Simulation summary

ωB97X-D3(BJ) gives the protonolysis reaction RhCl3 + (CH3)2NNH2 → Rh(CH3N(CH3)NH)Cl2 + HCl in the gas phase (remark: a ground state's spin is unsure) an activation entropy at 298 K and 1 bar relative to the separated reactants on the singlet surface of -194.7 J/(mol K) and a zero-point energy correction to the activation enthalpy from separated reactants (singlet pathway) of -4.6 kJ mol⁻¹.
ωB97X-D3(BJ) gives the gas-phase protolysis WCl5 + HBr → WBrCl4 + HCl an entropy change from separated reactants to the transition state on the doublet potential energy surface at 298 K and 1 bar of -146.3 J/(mol K) and a ZPVE term in the enthalpy barrier for the doublet channel with respect to infinitely separated reactants of -1.9 kJ mol⁻¹.
ωB97X-D3(BJ) predicts that the protonolysis reaction GeCl4(g) + CH3SH(g) → GeCl3SCH3(g) + HCl(g) has an activation entropy at 298 K and 1 bar relative to the separated reactants on the singlet surface of -155.0 J/(mol K) and a zero-point energy correction to the activation enthalpy from separated reactants (singlet pathway) of -2.6 kJ mol⁻¹.
ωB97X-D3(BJ) predicts that gas-phase ligand exchange between MoCl4 and GeH4 to form MoHCl3 and GeH3Cl has a ΔS‡ for the triplet channel referenced to the isolated reactants (T = 298 K, p = 1 bar) of -137.5 J/(mol K) and a zero-point energy contribution to the activation enthalpy relative to the separated reactants on the triplet pathway of 6.2 kJ mol⁻¹.
ωB97X-D3(BJ) predicts that the gas-phase protolysis WO(OH)Cl3 + H2O → WO(OH)2Cl2 + HCl has an activation entropy at 298 K and 1 bar relative to the separated reactants on the singlet surface of -162.8 J/(mol K) and a zero-point energy correction to the activation enthalpy from separated reactants (singlet pathway) of -0.9 kJ mol⁻¹.
ωB97X-D3(BJ) predicts that the protonolysis reaction RuO(OH)F3(g) + H2O(g) → RuO(OH)2F2(g) + HF(g) has an activation entropy at 298 K and 1 bar relative to the separated reactants on the singlet surface of -166.8 J/(mol K) and a zero-point energy correction to the activation enthalpy from separated reactants (singlet pathway) of 2.4 kJ mol⁻¹.
ωB97X-D3(BJ) gives the gas-phase abstraction by Cl from Cu(N,N'-dimethylacetamidinate), giving Cu(CH3NC(CH3)NCH2) + HCl (Me-amd: N,N'-dimethylacetamidinate) an entropy change from separated reactants to the transition state on the doublet potential energy surface at 298 K and 1 bar of -122.3 J/(mol K) and a ZPVE term in the enthalpy barrier for the doublet channel with respect to infinitely separated reactants of -12.6 kJ mol⁻¹.
ωB97X-D3(BJ) gives the gas-phase ligand exchange MoH2(EtCp)2 + SiH3N(CH3)2 → MoH(N(CH3)2)(EtCp)2 + SiH4 an activation entropy at 298 K and 1 bar relative to the separated reactants on the singlet surface of -227.8 J/(mol K) and a zero-point energy correction to the activation enthalpy from separated reactants (singlet pathway) of 8.5 kJ mol⁻¹.
ωB97X-D3(BJ) predicts that the gas-phase reaction CoCp(CO) + Si(OH)3(Si(OH)3) → Co(Si(OH)3)2Cp(CO) (second reactant: a molecular model of an oxygen vacancy, which is an Si-Si bond; surface modeled: silica) (remark: another of the model's groups binds in the highest saddle, which may lie too low; spin-contaminated) has an activation entropy at 298 K and 1 bar relative to the separated reactants on the singlet surface of -221.4 J/(mol K) and a zero-point energy correction to the activation enthalpy from separated reactants (singlet pathway) of 6.6 kJ mol⁻¹.
ωB97X-D3(BJ) predicts that the gas-phase protolysis Pt(acac)2 + H2O2 → Pt(acac)(OOH) + Hacac (Hacac: acetylacetone (enol), acac: acetylacetonate) has an activation entropy at 298 K and 1 bar relative to the separated reactants on the singlet surface of -153.3 J/(mol K) and a zero-point energy correction to the activation enthalpy from separated reactants (singlet pathway) of -4.0 kJ mol⁻¹.
ωB97X-D3(BJ) predicts that the reaction of gaseous SiHCl3 with Si(CH3)3(N(CH3)2) to give SiCl3N(CH3)2 and SiH(CH3)3 has an activation entropy at 298 K and 1 bar relative to the separated reactants on the singlet surface of -209.3 J/(mol K) and a zero-point energy correction to the activation enthalpy from separated reactants (singlet pathway) of 10.4 kJ mol⁻¹.
ωB97X-D3(BJ) gives the protonolysis reaction HfFI3(g) + HF(g) → HfF2I2(g) + HI(g) an activation entropy at 298 K and 1 bar relative to the separated reactants on the singlet surface of -130.3 J/(mol K) and a zero-point energy correction to the activation enthalpy from separated reactants (singlet pathway) of -7.3 kJ mol⁻¹.
ωB97X-D3(BJ) (ωB97X-V for some structures) predicts that the gas-phase reaction WOF4 + SiH3N(CH3)2 → WO(N(CH3)2)F3 + SiH3F has an activation entropy at 298 K and 1 bar relative to the separated reactants on the singlet surface of -199.1 J/(mol K) and a zero-point energy correction to the activation enthalpy from separated reactants (singlet pathway) of 8.6 kJ mol⁻¹.
ωB97X-D3(BJ) predicts that gas-phase ligand exchange between SiBr4 and In(CH3)3 to form SiBr3CH3 and In(CH3)2Br has an activation entropy at 298 K and 1 bar relative to the separated reactants on the singlet surface of -194.9 J/(mol K) and a zero-point energy correction to the activation enthalpy from separated reactants (singlet pathway) of 7.4 kJ mol⁻¹.
ωB97X-D3(BJ) gives the reaction of Ni(tmeda)Cl2 with F in the gas phase to form Ni(CH3N(CH2)CH2CH2N(CH3)CH3)Cl2 + HF (tmeda: tetramethylethylenediamine) (remark: spin-contaminated) an entropy change from separated reactants to the transition state on the doublet potential energy surface at 298 K and 1 bar of -145.6 J/(mol K) and a ZPVE term in the enthalpy barrier for the doublet channel with respect to infinitely separated reactants of -4.6 kJ mol⁻¹.
ωB97X-D3(BJ) predicts that gas-phase H2O addition to W((CH3)3CN)2(N(CH3)2)2 forming W((CH3)3CNH)((CH3)3CN)(N(CH3)2)2(OH) has an activation entropy at 298 K and 1 bar relative to the separated reactants on the singlet surface of -181.5 J/(mol K) and a zero-point energy correction to the activation enthalpy from separated reactants (singlet pathway) of 3.0 kJ mol⁻¹.
ωB97X-D3(BJ) predicts that the gas-phase reaction of RhCl(PF3) with HF giving the oxidative-addition product RhHClF(PF3) has an activation entropy at 298 K and 1 bar relative to the separated reactants on the singlet surface of -144.5 J/(mol K) and a zero-point energy correction to the activation enthalpy from separated reactants (singlet pathway) of -0.8 kJ mol⁻¹.
ωB97X-D3(BJ) (ωB97X-V for some structures) gives gas-phase ligand exchange between WO(CH3)F3 and Al(CH3)3 to form WO(CH3)2F2 and Al(CH3)2F an activation entropy at 298 K and 1 bar relative to the separated reactants on the singlet surface of -194.7 J/(mol K) and a zero-point energy correction to the activation enthalpy from separated reactants (singlet pathway) of 7.1 kJ mol⁻¹.
ωB97X-D3(BJ) (ωB97X-V for some structures) gives gas-phase ligand exchange between WH(O)Cl3 and SiH4 to form WH2(O)Cl2 and SiH3Cl an activation entropy at 298 K and 1 bar relative to the separated reactants on the singlet surface of -151.6 J/(mol K) and a zero-point energy correction to the activation enthalpy from separated reactants (singlet pathway) of 8.0 kJ mol⁻¹.
ωB97X-D3(BJ) predicts that the gas-phase protolysis Pt(CH3)I(CO)2 + HI → PtI2(CO)2 + CH4 has an activation entropy at 298 K and 1 bar relative to the separated reactants on the singlet surface of -141.0 J/(mol K) and a zero-point energy correction to the activation enthalpy from separated reactants (singlet pathway) of -0.3 kJ mol⁻¹.
ωB97X-D3(BJ) gives the gas-phase reaction of Co(CH2CHCH2)(CO)2 with CH3CH2I giving the oxidative-addition product Co(CH2CHCH2)(C2H5)I(CO)2 an activation entropy at 298 K and 1 bar relative to the separated reactants on the singlet surface of -184.9 J/(mol K) and a zero-point energy correction to the activation enthalpy from separated reactants (singlet pathway) of 2.1 kJ mol⁻¹.
ωB97X-D3(BJ) gives the protonolysis reaction BH2CH3(g) + H2(g) → BH3(g) + CH4(g) an activation entropy at 298 K and 1 bar relative to the separated reactants on the singlet surface of -126.8 J/(mol K) and a zero-point energy correction to the activation enthalpy from separated reactants (singlet pathway) of 23.9 kJ mol⁻¹.
ωB97X-D3(BJ) (ωB97X-V for some structures) gives the abstraction (PhEt)Ru(C4H6) + O → Ru(cyclo[C(CHCH3)CHCHCHCHCH])(CH2CHCHCH2) + OH in the gas phase (PhEt: ethylbenzene) a ΔS‡ for the triplet channel referenced to the isolated reactants (T = 298 K, p = 1 bar) of -108.3 J/(mol K) and a zero-point energy contribution to the activation enthalpy relative to the separated reactants on the triplet pathway of -16.1 kJ mol⁻¹.
ωB97X-D3(BJ) gives the gas-phase abstraction Mo((CH3)3CN)2(N(CH3)2)2 + CH3 → Mo(CH3C(CH2)(CH3)N)((CH3)3CN)(N(CH3)2)2 + CH4 an entropy change from separated reactants to the transition state on the doublet potential energy surface at 298 K and 1 bar of -144.6 J/(mol K) and a ZPVE term in the enthalpy barrier for the doublet channel with respect to infinitely separated reactants of -2.3 kJ mol⁻¹.